Hg2VO3(AsO4) [Cm] was studied in r2SCAN meta-GGA, where its energy of formation equals -1.38 eV/atom.
Within r2SCAN+rVV10, TlS2Cl4 [P1] is found to have an energy of formation of -0.56 eV/atom.
Within r2SCAN meta-GGA, Cu2Ga3 [C2/c] is found to have an energy of formation of -0.05 eV/atom.
Within r2SCAN meta-GGA, hexagonal SrNiCu [#187] is found to have an energy of formation of 0.05 eV/atom.
Within r2SCAN meta-GGA, orthorhombic CaMg$_{4}$ [#71] is found to have an energy of formation of -0.01 eV/atom.
Ru2TiGa [P4/mmm] was studied in r2SCAN meta-GGA, where its energy of formation equals -0.67 eV/atom.
tetragonal Cu$_{2}$NiGaS$_{4}$ [#121] was studied in r2SCAN meta-GGA, where its energy of formation equals -0.53 eV/atom.
triclinic Cu$_{2}$MgSi$_{4}$O$_{12}$ [#2] was studied in r2SCAN meta-GGA, where its energy of formation equals -2.34 eV/atom.